Computed values

## TiO2 in its anatase form, C2/c film, (112) orientation, biaxial strain of -0.5%, a ≤ b along the ideal anatase axes
LDA results
remark: not checked against measurements
lattice constant a: 3.740 Å
lattice constant b: 3.740 Å
lattice constant c: 9.437 Å
volume per formula unit: 32.99 Å³
largest deviation of a cell angle from 90°: 0.5 degrees

## Mo(110) (clean surface), surface Mo atom (bonded to 10 Mo, and to Cl of the adsorbate; level with the adsorbate-free surface's top heavy atom; one of 6 alike) beside reacted PCl3 (split into P (on Mo) and 3 × Cl (on Mo)), coverage 0.89 × 10¹⁴ cm⁻²
r2SCAN on r2SCAN+rVV10 geometries results
remark: other products may be lower
Bader charge of Mo (ground state): 0.16 e
Bader charge of Mo (with the core hole, counting its charge): -0.28 e
range of the initial-state Mo 3d5/2 shifts over the like atoms (highest less lowest): 0.16 eV

## Nb5GaSn2 [I4/mcm], r²SCAN geometry
PBEsol + Boltzmann transport with a constant relaxation time results
remark: the same calculation in r2SCAN missed its lab check on Hall coefficients for a constant mean free path
ordinary weak-field Hall coefficient at 295 K (negative if electron-like) (field along a): 1.61 ×10⁻¹⁰ m³/C
ordinary weak-field Hall coefficient at 295 K (negative if electron-like) (field along c): -17.9 ×10⁻¹⁰ m³/C
ordinary weak-field Hall coefficient at 295 K (negative if electron-like) (averaged over directions): -4.89 ×10⁻¹⁰ m³/C

## gas-phase DEA reaction InFBr2 + e⁻ → InFBr⁻ + Br
ωB97M-V//ωB97X-D3(BJ) results
remark: not checked against measurements
thermochemical threshold energy at 0 K: -0.16 eV

## amorphous In-Ga-Zn oxide (In:Ga:Zn = 1:3:2), O atom (bonded to 3 Ga; 2.81 Å from the defect) at an O vacancy holding one H (charge -1; as H on metal; the missing O was bonded to 1 In and 2 Ga; nearest metals Ga at 1.8 Å, Ga at 2.0 Å, Ga at 2.8 Å, In at 3.0 Å and Zn at 3.3 Å)
r²SCAN results
remark: not checked against measurements; a learned potential made the glass; metals trap two of the electrons, and in HSE06 such forms are almost never as stable as charge +1; includes a lasting rearrangement of the glass; without the cell's charged background, about 0.2 eV higher per unit of positive charge; with the core hole its sign may differ
initial-state O 1s binding-energy shift (relative to its element's mean in the defect-free film): -0.14 eV
initial-state O 1s binding-energy shift (relative to the same atom without the defect): -0.08 eV

## gaseous TiI2, name: titanium diiodide
B2GP-PLYP-D3(BJ)//ωB97X-D3(BJ) results
remark: not checked against measurements; probably a little low, as the bonds to iodine come out too short
vertical electron affinity: 1.38 eV

## wz-CoO(0001) with 5.7 bridging OH nm⁻², as a model of the native oxide on cobalt, reaction C6H6N* + H* → aniline at a full inhibitor layer of aniline (bound by aniline + OH* → C6H6N* + H2O; 3.6 per nm²), 1.40 nm² surface unit cell
transition-state theory on HSE06-D3(BJ)//r2SCAN+rVV10 results
remark: r2SCAN+rVV10 missed its lab check on layers' densities and losses; a lower path may exist; other bonds change too
log10 of the net rate per site in s⁻¹, ignoring competing reactions (150 °C): -8.9
log10 of the net rate per site in s⁻¹, ignoring competing reactions (250 °C): -3.7
log10 of the net rate per site in s⁻¹, ignoring competing reactions (350 °C): -0.3
log10 of the net rate per site in s⁻¹, ignoring competing reactions (450 °C): 2.2

## a Si dangling bond (backed by three O) near the interface of SiO2 on Si(001) (model 4), 3.3 Å into the amorphous SiO2 from interface 1, total charge 0, reaction: Si• + H2 → Si-H + H
HISS results
remark: one path at one site in one model; the same calculation in HSE06 missed its lab check
energy of the initial state relative to the neutral dangling bond alone and H2 in the gas: 0.10 eV
energy of the transition state relative to the neutral dangling bond alone and H2 in the gas: 0.62 eV
reaction energy from separated reactants to separated products: 0.22 eV

## two-atom system of uncharged In and W in free space, lowest-energy state found, zero impact parameter, as a function of c.m. collision energy
scalar-relativistic MP2 results
remark: not checked against measurements
distance of closest approach (at 300 eV): 0.978 Å

## H2S adsorbed on fluorinated monoclinic HfO2(001), with 7.6 bridging F per nm², coverage 0.95 per nm², intact
r2SCAN+rVV10 results
remark: not checked against measurements; one of several forms of this termination; the surface is metastable, as it has a lower form
adsorption energy (negative if bound): -0.93 eV

## amorphous InGaZnO4 cooled from the melt at 270 K/ps, O atom (bonded to 3 In and 1 Ga at 1.89 to 2.32 Å), undefected host, quenched structure no. 6
r2SCAN with semicore states results
remark: such values missed their lab check; a learned potential made the glass
quadrupole coupling C_Q of ¹⁷O: -4.19 MHz

## amorphous In-Ga oxide (In:Ga = 2:1), Ga atom (bonded to 4 O; 3.44 Å from the defect) at an O vacancy (charge +2; the missing O was bonded to 3 In and 1 Ga; nearest metals In at 2.1 Å, Ga at 2.1 Å, In at 2.4 Å, In at 2.7 Å and Ga at 3.1 Å)
r²SCAN results
remark: not checked against measurements; a learned potential made the glass; without the cell's charged background, about 0.2 eV higher per unit of positive charge; with the core hole its sign may differ
initial-state Ga 1s binding-energy shift (relative to its element's mean in the defect-free film): 0.32 eV
initial-state Ga 1s binding-energy shift (relative to the same atom without the defect): 0.18 eV

## a Si dangling bond (backed by two Si and one Ge) near the interface of HfO2/SiO2 on Si0.75Ge0.25(001) strained to Si, 0.5 Å into the Si0.75Ge0.25 from interface 1, the upper (001) face of Si0.75Ge0.25 against SiO2
HSE06 results
remark: one site in one model; this method missed its lab check
isotropic Si-29 hyperfine coupling of the atom with the most spin (charge state 0): -286.3 MHz

## the gas-phase dissociation GaCl3(py) → GaCl3 + pyridine, py: pyridine
ωB97M-V//ωB97X-D3(BJ) results
remark: not checked against measurements
bond dissociation energy at 0 K: 1.47 eV

## β-Si3N4 [P63/m], point defect Li_Si, -3 charge state, excluding phonon scattering by free carriers, isotropic average
r2SCAN + T-matrix and Boltzmann transport results
remark: this method missed its lab check on dopants that give free carriers; the defect's scattering is probably a little low; this method makes the pure crystal's conductivity far too high
lattice thermal conductivity at 300 K (1e17 defects/cm³): 205 W/(m K)
lattice thermal conductivity at 300 K (1e18 defects/cm³): 202 W/(m K)
lattice thermal conductivity at 300 K (1e19 defects/cm³): 179 W/(m K)
lattice thermal conductivity at 300 K (1e20 defects/cm³): 106 W/(m K)
lattice thermal conductivity at 300 K (1e21 defects/cm³): 41.6 W/(m K)

## flake-C10 adsorbed on Ru(10-15), flake-C10: two fused rings of six bare carbon atoms
optB88-vdW//rev-vdW-DF2 results
remark: the same calculation in rev-vdW-DF2 missed its lab check
formation energy (against CH4(g) and H2(g)): 15.17 eV